First-principles data

Li on Sr's site in SrZnO2 [Pnma] (in the growth that favours it most) was studied in r2SCAN with HSE06 band edges (remark: further charges may be stable), where its formation energy (E_F = E_g/2) equals 0.83 eV. The (102) surface of KSn2Cl5 [I4/mcm] (ending in Sn over Cl, from the bulk band edges) was studied in r2SCAN+rVV10, where its conduction band minimum below the vacuum level equals 3.10 eV. Within HSE06 hybrid DFT, a nearest-neighbor Al_Ge–Ga_Ge pair in tetragonal GeO2 (remark: the host may rearrange around Al_Ge–Ga_Ge(+1)) is found to have an E_b (isolated defects minus complex) for (Al_Ge-Ga_Ge)^• from Al_Ge^× + Ga_Ge^× + h⁺ of 0.28 eV. Within r2SCAN meta-GGA, the (101) HoAu4 surface [I4/m, no. 87] (terminated by Au over Au and Ho) is found to have a vacuum work function of 4.73 eV. Fe migration by the interstitial mechanism in ZrO2 (monoclinic, charge 0, unpaired electrons: 2) was studied in r2SCAN meta-GGA (remark: this method missed its lab check), where its diffusion barrier in the (1 0 0) plane equals 2.19 eV. A nearest-neighbor H_i–O_i pair in monoclinic Ga2O3 was studied in HSE06 hybrid DFT, where its E(+2/+1) - E_VBM equals 0.89 eV, its E_CBM - E(+2/+1) equals 3.30 eV, its E(+1/−1) - E_VBM equals 2.56 eV and its E_CBM - E(+1/−1) equals 1.63 eV. Within r2SCAN meta-GGA, a nearest-neighbor O_N–S_N pair in wurtzite AlN is found to have a metastable E(+2/+1) - E_VBM of 3.68 eV and a metastable E(+1/0) - E_VBM of 3.85 eV. Within r2SCAN+rVV10, the (001) C12H16AgClN4O6 surface [P-42_1c, no. 114] (terminated by 2 H over 2 H (out of H2O2), 2 C (out of C2N2), 2 H, C2O (out of C4O), a half layer of H, 2 C (out of C4O), 2 N (out of C2N2), 2 O (out of H2O2) and AgCl, from the bulk band edges) is found to have a conduction band minimum below the vacuum level of -0.76 eV. the (1-10) CaH4As2O8 surface [P-1, no. 2] (terminated by H over O, from the bulk band edges) was studied in r2SCAN meta-GGA, where its valence band maximum below the vacuum level equals 7.75 eV. Within r2SCAN meta-GGA, the neutral v_Sn defect in Ca2SnO4 [Pbam, no. 55] (Sn-rich) is found to have a defect formation enthalpy ΔH_f of 10.87 eV. Within r2SCAN meta-GGA, N on O's site next to interstitial H in hexagonal La2O3 [P-3m1] (remark: N_O–H_i(+5) may not be converged) is found to have a metastable E(+5/+4) - E_VBM of 0.84 eV. Within DD-RSH-CAM, the H_i defect in Ag8GeS6 [Pna2_1, no. 33] is found to have an E(+1/0) - E_VBM of 1.75 eV and a donor ionization energy (+1/0) of 0.01 eV. the (10-11) Y2(CN2)3 surface [R-3c, no. 167] (terminated by CN2 over N, from the bulk band edges) was studied in HSE06 hybrid DFT, where its valence band maximum below the vacuum level equals 7.50 eV. Within r2SCAN meta-GGA, the (110) In7GeIrO8 surface [F-43m, no. 216] (terminated by a half layer of In4O2 over O) is found to have a surface formation energy of 0.76 J/m². Within r2SCAN meta-GGA, a neutral Y vacancy in FeB-type YNi [Pnma] (Y-rich) (remark: ends as Ni on Y's site beside a vacancy of Ni) is found to have a formation energy without structural relaxation of 3.42 eV and a net magnetic moment change Δμ of 0.0 Bohr magnetons. the (110) Nd2NCl3 surface [Pbcn, no. 60] (terminated by a half layer of Cl over Cl, from the bulk band edges) was studied in r2SCAN meta-GGA (remark: 4f levels left out), where its valence band maximum below the vacuum level equals 6.29 eV. The (101) surface of CaHf2Rh3 [P4/mmm] (ending in Hf over Rh) was studied in r2SCAN meta-GGA, where its vacuum work function equals 3.42 eV. the (101) TaSi2 surface [I4/mmm, no. 139] (terminated by Si over Ta) was studied in r2SCAN meta-GGA, where its scalar surface stress ½ Tr f (positive if tensile) equals 0.7 N/m. Within HSE06 hybrid DFT, Mg on La's site in LaCuHf2N4 [Cmcm] (remark: further charges may be stable) is found to have an acceptor ionization energy (0/−1) of 0.15 eV and an E_CBM - E(0/−1) of 0.86 eV. Within DD-RSH-CAM, the H_i defect in Ge2SiO6 [C2/c, no. 15] is found to have an E(+1/−1) - E_VBM of 6.76 eV and an E_CBM - E(+1/−1) of 2.28 eV. The Ni_Cu defect in Cu3In2GaSe6 [C2, no. 5] (Wyckoff 4c, x = 0.17, y = 0.5, z = 0.33, in the chemical potential limit that most favors the defect) was studied in r2SCAN with HSE06 band edges, where its formation energy in the +1 charge state with the Fermi level at the valence band maximum equals -0.20 eV, its formation energy in the 0 charge state with the Fermi level at the valence band maximum equals 0.46 eV and its formation energy in the -1 charge state with the Fermi level at the valence band maximum equals 1.90 eV. The As_i defect in K4ZnAs2 [R-3m, no. 166] (at the defect's most favorable μ limit) was studied in r2SCAN+rVV10 with HSE06 band edges (remark: further charges may be stable), where its formation energy (E_F = E_g/2) equals 0.95 eV. Within r2SCAN meta-GGA, the (100) VS surface [Cmcm, no. 63] (terminated by S over V, from the bulk band edges) is found to have a valence band maximum below the vacuum level of 4.92 eV. the (110) Zn4O3S surface [I-42m, no. 121] (terminated by Zn2OS over Zn, from the bulk band edges) was studied in r2SCAN meta-GGA, where its conduction band minimum below the vacuum level equals 5.32 eV.